Calculated properties

According to HSE06, tetragonal Al2SSe2 in I41md, no. 109 has a theoretical VBM–CBM gap of 3.6 eV.
At the HSE06+D3(BJ) level, rhombohedral As4Te3 in R-3m, no. 166 (constrained to the As4Se3 lattice) shows a theoretical VBM–CBM gap of 0.0 eV.
Experimentally, GeO2 (amorphous) has an optical gap of 5.63 eV. At the HSE06@PBE level, alpha-cristobalite GeO2 in P41212, no. 92 shows a theoretical VBM–CBM gap of 5.3 eV.
At the PBEsol+SOC level, TaMoCo4Al2 in P4/mmm shows a theoretical VBM–CBM gap of 0.0 eV.
According to HSE06, orthorhombic Al2ZnO4 in Cmcm, no. 63 has a theoretical VBM–CBM gap of 5.4 eV.
At the PBEsol level, orthorhombic Hg6Mg2Sr in Immm, no. 71 shows a theoretical VBM–CBM gap of 0.0 eV.
According to HSE06, tetragonal SrBa4O5 in I4/m, no. 87 has a theoretical VBM–CBM gap of 3.5 eV.
At the HSE06+D3 level, tetragonal CO2 in P42/mnm, no. 136 (under 1.5 GPa pressure) shows a theoretical VBM–CBM gap of 8.4 eV.
According to TM, tetragonal Ga5IrU in P4/mmm, no. 123 (+1.5% uniaxial deformation along [100]) has a theoretical VBM–CBM gap of 0.0 eV.
According to LDA, hexagonal MoW2Se6 in P-6m2, no. 187 has a theoretical VBM–CBM gap of 1.0 eV.
At the r2SCAN+rVV10 level, trigonal CuIn2GeO5 in P3m1, no. 156 (constrained to the Sc2CuGeO5 lattice) shows a theoretical VBM–CBM gap of 0.0 eV.
According to LDA, cubic NiLuLiSi in F-43m, no. 216 (constrained to the LiScNiSi lattice) has a theoretical VBM–CBM gap of 0.9 eV.
According to SCAN, cubic NbHfSrLiO6 in F-43m, no. 216 has a theoretical VBM–CBM gap of 3.0 eV.
At the GW (G0W0 from PBE) level, rhombohedral CoKO2 in R-3m, no. 166 shows a theoretical VBM–CBM gap of 1.8 eV.
According to LDA, B19 PtV in Pmma, no. 51 (+3.6% uniaxial deformation along [100]) has a theoretical VBM–CBM gap of 0.0 eV.
According to PBEsol, trigonal NbTaN2 in P-3m1, no. 164 ((11-20) biaxial strain, ε = +1.5%) has a theoretical VBM–CBM gap of 0.0 eV.